{"compound": "Ni2AuIn", "space_group": "P4/mmm", "system": "neutral In_Au, 32-atom supercell, referenced to the pure elements", "method": "DFT (PBEsol)", "formation energy [eV]": 0.2}
{"compound": "Y6ZnGeN8", "space_group": "P-42m", "system": "neutral V_N (next to 3 Y and 1 Zn), 32-atom supercell, referenced to the pure elements", "method": "PET-OMat-S (machine-learned potential)", "formation energy [eV]": 2.2}
{"compound": "Mo3S3Se2Te", "space_group": "P3m1", "system": "neutral V_S (site 2 of 3), 36-atom supercell, referenced to the pure elements", "method": "r2SCAN meta-GGA", "remark": "doubtful: it includes the strain energy of another functional's geometry", "formation energy [eV]": 3.3}
{"compound": "YAgW2O8", "space_group": "C2/m", "system": "neutral Ag_W (4-fold site), 24-atom supercell, referenced to the pure elements", "method": "DFT (PBEsol)", "formation energy [eV]": 11.7}
{"compound": "Co6ZrSi4", "space_group": "P-6m2", "system": "neutral V_Co (12-fold site), 33-atom supercell, referenced to the pure elements", "method": "r2SCAN meta-GGA", "formation energy [eV]": 1.4}
{"compound": "CdZn3Se2Te2", "space_group": "R3m", "system": "neutral Te_Cd, 32-atom supercell, referenced to the pure elements", "method": "optB86b-vdW", "remark": "doubtful: it includes the strain energy of another functional's geometry", "formation energy [eV]": 2.5}
{"compound": "monoclinic Ba2CoSi2O7", "system": "neutral H_i, 24-atom supercell, referenced to the pure elements", "method": "HSE06 hybrid DFT", "formation energy [eV]": 1.9}
{"compound": "VPt2Pd6", "space_group": "Fmmm", "system": "neutral vanadium antisite on the palladium site (next to 8 Pd, 3 Pt and 1 V), 27-atom supercell, referenced to the pure elements", "method": "PET-OMat-S (machine-learned potential)", "formation energy [eV]": -0.9}
{"compound": "Hf2ZrTiO8", "space_group": "P-42m", "system": "neutral Hf_i, 24-atom supercell, referenced to the pure elements", "method": "r²SCAN+D3(BJ)", "formation energy [eV]": 2.9}
{"compound": "Zn5S2SeTe2", "space_group": "R3m", "system": "neutral V_S (site 2 of 2), 40-atom supercell, referenced to the pure elements", "method": "PET-OMAD-S (machine-learned potential)", "formation energy [eV]": 3.5}
{"compound": "MgIn2Bi", "space_group": "P4/mmm", "system": "neutral C_i, 32-atom supercell, referenced to the pure elements", "method": "GAM", "remark": "doubtful: it includes the strain energy of another functional's geometry", "formation energy [eV]": 5.0}
{"compound": "MnFeAl12", "space_group": "Amm2", "system": "neutral Al vacancy (next to 9 Al, 1 Fe and 1 Mn), 28-atom cell, from the pure elements", "method": "DFT (PBEsol)", "formation energy [eV]": 1.5}
{"compound": "Mg2Au4CuSn", "space_group": "R-3m", "system": "neutral Mg vacancy, 32-atom cell, from the pure elements", "method": "PET-OMat-S (machine-learned potential)", "formation energy [eV]": 1.2}
{"compound": "TiTa6W5", "space_group": "Immm", "system": "neutral Ti_W (site 1 of 3), 24-atom supercell, referenced to the pure elements", "method": "rev-vdW-DF2", "remark": "doubtful: it includes the strain energy of another functional's geometry", "formation energy [eV]": 0.3}
{"compound": "ZrPd2", "space_group": "I4/mmm", "system": "neutral V_Zr, 27-atom simulation cell, Pd-rich chemical potentials", "method": "PET-OMAD-S (machine-learned potential)", "formation energy [eV]": 1.6}
{"compound": "YInAl6N8", "space_group": "Pm", "system": "neutral V_N (site 7 of 8), 32-atom supercell, referenced to the pure elements", "method": "r2SCAN meta-GGA", "formation energy [eV]": 5.6}
{"compound": "MgLaCu2Si2", "space_group": "C2/m", "system": "neutral V_Mg, 24-atom supercell, referenced to the pure elements", "method": "r²SCAN+rVV10+SOC", "remark": "doubtful: it includes the strain energy of another functional's geometry", "formation energy [eV]": 2.0}
{"compound": "HfZr4TiSi4", "space_group": "P4/m", "system": "neutral B_i, 30-atom supercell, referenced to the pure elements", "method": "SCAN+rVV10", "remark": "doubtful: it includes the strain energy of another functional's geometry", "formation energy [eV]": -0.8}
{"compound": "Mn3TeO8", "space_group": "P2", "system": "neutral V_O (site 4 of 4), 24-atom supercell, referenced to the pure elements", "method": "HSE06 hybrid DFT", "remark": "doubtful: it includes the strain energy of another functional's geometry", "formation energy [eV]": 3.3}
{"compound": "TiPtSe3Te", "space_group": "P3m1", "system": "neutral H interstitial, 24-atom cell, from the pure elements", "method": "MACE-MPA-0 (machine-learned potential)", "remark": "doubtful: it includes the strain energy of another functional's geometry", "formation energy [eV]": 0.6}
{"compound": "Ti2AgAl3", "space_group": "R-3m", "system": "neutral V_Al, 24-atom supercell, referenced to the pure elements", "method": "DFT (PBEsol)", "formation energy [eV]": 1.9}
{"compound": "ZrTiSe2Te2", "system": "neutral V_Se in a sheet, 36-atom supercell, referenced to the pure elements", "method": "DFT-LDA", "remark": "doubtful: it includes the strain energy of another functional's geometry", "formation energy [eV]": 2.2}
{"compound": "LaGeI", "space_group": "P-3m1", "system": "neutral V_Ge, 24-atom supercell, referenced to the pure elements", "method": "r²SCAN+D3(BJ)", "remark": "doubtful", "formation energy [eV]": 0.6}
{"compound": "RbKPtTe2", "space_group": "Imm2", "system": "neutral V_Rb, 40-atom supercell, referenced to the pure elements", "method": "PET-OMat-S (machine-learned potential)", "formation energy [eV]": 1.5}
{"compound": "PbGaBO4", "space_group": "Pnma", "system": "neutral V_B, 28-atom supercell, referenced to the pure elements", "method": "r2SCAN meta-GGA", "formation energy [eV]": 10.6}
{"compound": "SnGe2Si5", "space_group": "P-42m", "system": "neutral Ge_Si (next to 4 Si), 32-atom supercell, referenced to the pure elements", "method": "r2SCAN meta-GGA", "formation energy [eV]": 0.0}
{"compound": "KGeCl3", "space_group": "P-1", "system": "neutral Ge_i, 30-atom supercell, referenced to the pure elements", "method": "PET-OMat-S+D3(BJ) (machine-learned potential)", "formation energy [eV]": 2.0}
{"compound": "CaLa2Cu4Si4", "space_group": "Immm", "system": "neutral Cu_Si (3-fold site), 33-atom supercell, referenced to the pure elements", "method": "r2SCAN meta-GGA", "formation energy [eV]": 1.4}
{"compound": "Fe3Pt2Ni3", "space_group": "Pmmm", "system": "neutral Fe_Ni (next to 4 Fe, 4 Ni and 4 Pt), 32-atom supercell, referenced to the pure elements", "method": "DFT (PBEsol)", "formation energy [eV]": 0.1}
{"compound": "Mg2BiO4", "space_group": "I41/amd", "system": "neutral V_O, 28-atom supercell, referenced to the pure elements", "method": "r2SCAN meta-GGA", "formation energy [eV]": 1.2}
{"compound": "InAl4P4Sb", "space_group": "R3m", "system": "neutral P vacancy (site 4 of 4), 40-atom cell, from the pure elements", "method": "DFT (PBEsol)", "remark": "doubtful", "formation energy [eV]": 3.1}
{"compound": "Ta3WTi2C6", "space_group": "P-1", "system": "neutral Ta vacancy (site 2 of 2), 24-atom cell, from the pure elements", "method": "HSE06 hybrid DFT", "remark": "doubtful: it includes the strain energy of another functional's geometry", "formation energy [eV]": 4.9}